{"formula": "gas-phase dissociation SiHMe2Cl → SiMe2Cl + H", "xc": "ωB97M-V//ωB97X-D3(BJ)", "remark": "not checked against measurements", "BDE at 0 K [eV]": 4.01}
{"formula": "gas-phase dissociation SnF(dmamp) → Sn(dmamp) + F", "case": "dmamp: 1-dimethylamino-2-methyl-2-propoxo", "xc": "PBE0-D3(BJ)//ωB97X-D3(BJ)", "remark": "not checked against measurements", "BDE at 0 K [eV]": 5.32}
{"formula": "gas-phase dissociation AsH2Et → AsHEt + H", "xc": "PBE0-D3(BJ)//ωB97X-D3(BJ)", "remark": "not checked against measurements", "BDE at 0 K [eV]": 3.01}
{"formula": "reaction Al(CF₃)(g) → Al(g) + CF₃(g)", "xc": "PBE0-D3(BJ)//ωB97X-D3(BJ)", "remark": "not checked against measurements", "BDE at 0 K [eV]": 2.85}
{"formula": "removal of one chlorine atom from an isolated CuCl(C₂H₄) molecule to leave Cu(C₂H₄)", "xc": "CCSD(T)//ωB97X-D3(BJ)", "remark": "not checked against measurements", "BDE at 0 K [eV]": 5.27}
{"formula": "gas-phase dissociation PhSH → C6H5S (SMILES [S]c1ccccc1) + H", "case": "parent molecule: benzenethiol", "xc": "PBE0-D3(BJ)//ωB97X-D3(BJ)", "remark": "not checked against measurements", "BDE at 0 K [eV]": 3.26}
{"formula": "gas-phase dissociation ZrCp(NH2)3 → Zr(NH2)3 + Cp", "xc": "B2GP-PLYP-D3(BJ)//ωB97X-D3(BJ)", "remark": "not checked against measurements", "BDE at 0 K [eV]": 4.28}
{"formula": "the gas-phase dissociation Ga(SMe)3 → Ga(SMe)2 + SMe", "xc": "ωB97M-V//ωB97X-D3(BJ)", "remark": "not checked against measurements", "BDE at 0 K [eV]": 3.33}
{"formula": "gas-phase dissociation SiMe3(NC4H8) → SiMe3 + NC4H8", "case": "ligand: pyrrolidino", "xc": "r2SCAN-D4//ωB97X-D3(BJ)", "remark": "not checked against measurements", "BDE at 0 K [eV]": 3.67}
{"formula": "removal of one fluorine atom from an isolated CF₃CN molecule to leave CF₂CN", "case": "parent molecule: trifluoroacetonitrile", "xc": "ωB97M-V//ωB97X-D3(BJ)", "remark": "not checked against measurements", "BDE at 0 K [eV]": 5.02}
{"formula": "gas-phase dissociation MoF5(SMe) → MoF5 + SMe", "xc": "ωB97M-V//ωB97X-D3(BJ)", "remark": "not checked against measurements", "BDE at 0 K [eV]": 1.08}
{"formula": "removal of OH from gaseous Ir(OH)₂ to leave Ir(OH)", "xc": "PBE0-D3(BJ)//ωB97X-D3(BJ)", "remark": "not checked against measurements; a ground state's spin is unsure", "BDE at 0 K [eV]": 3.94}
{"formula": "gas-phase dissociation AsHPh → AsPh + H", "xc": "r2SCAN-D4//ωB97X-D3(BJ)", "remark": "not checked against measurements", "BDE at 0 K [eV]": 2.89}
{"formula": "the gas-phase dissociation HfEt(NMe2)2 → Hf(NMe2)2 + C2H5", "xc": "r2SCAN-D4//ωB97X-D3(BJ)", "remark": "not checked against measurements", "BDE at 0 K [eV]": 2.91}
{"formula": "removal of OH from gaseous Rh(OH)₂ to leave Rh(OH)", "xc": "ωB97M-V//ωB97X-D3(BJ)", "remark": "not checked against measurements", "BDE at 0 K [eV]": 3.22}
{"formula": "gas-phase dissociation WCp2H2 → WCp2H + H", "xc": "PBE0-D3(BJ)//ωB97X-D3(BJ)", "remark": "not checked against measurements", "BDE at 0 K [eV]": 3.01}
{"formula": "gas-phase dissociation Te(OMe)2 → Te(OMe) + OCH3", "xc": "PBE0-D3(BJ)//ωB97X-D3(BJ)", "remark": "not checked against measurements", "BDE at 0 K [eV]": 2.20}
{"formula": "removal of one fluorine atom from an isolated IrFCl₂ molecule to leave IrCl₂", "xc": "r2SCAN-D4//ωB97X-D3(BJ)", "remark": "not checked against measurements", "BDE at 0 K [eV]": 3.46}
{"formula": "reaction B(NH₂)(g) → B(g) + NH₂(g)", "xc": "B2GP-PLYP-D3(BJ)//ωB97X-D3(BJ)", "remark": "not checked against measurements", "BDE at 0 K [eV]": 5.51}
{"formula": "gas-phase dissociation MnMe(CO)4 → Mn(CO)4 + CH3", "xc": "ωB97M-V//ωB97X-D3(BJ)", "remark": "not checked against measurements; a ground state's spin is unsure", "BDE at 0 K [eV]": 2.34}
{"formula": "gas-phase dissociation InMe2(NH3) → InMe(NH3) + CH3", "xc": "r2SCAN-D4//ωB97X-D3(BJ)", "remark": "not checked against measurements", "BDE at 0 K [eV]": 1.23}
{"formula": "gas-phase dissociation MoOCl(OMe) → MoCl(OMe) + O", "xc": "CCSD(T)//ωB97X-D3(BJ)", "remark": "not checked against measurements; some of this molecule's thresholds have a large triples correction", "BDE at 0 K [eV]": 6.84}
{"formula": "gas-phase dissociation Ta(CH2Ph)Cl4 → TaCl4 + CH2Ph", "xc": "B2GP-PLYP-D3(BJ)//ωB97X-D3(BJ)", "remark": "not checked against measurements; spin-contaminated", "BDE at 0 K [eV]": 2.41}
{"formula": "the gas-phase dissociation AlMe2(CF3) → AlMe(CF3) + CH3", "xc": "r2SCAN-D4//ωB97X-D3(BJ)", "remark": "not checked against measurements", "BDE at 0 K [eV]": 3.29}